DFT results

Formula; Symmetry; Functional; Bulk modulus [GPa]
Sr2HgO3; I4/mmm, tetragonal; PBEsol; 98
GaGeSb2; R-3m, rhombohedral; HSE06; 66
BaCa3Zn2; P4mm; r2SCAN; 22
AgCu2SiS4; I-42m, tetragonal; PBEsol; 87
Ca4Cu4SbAs3; I4mm, tetragonal; SevenNet-l3i5 (machine-learned potential); 50
Sr2PtGe; Amm2, orthorhombic; PBEsol; 45
SnSi4C; Imm2, orthorhombic; HISS; 114
Cd5S4Se; Cm, monoclinic; PBEsol; 59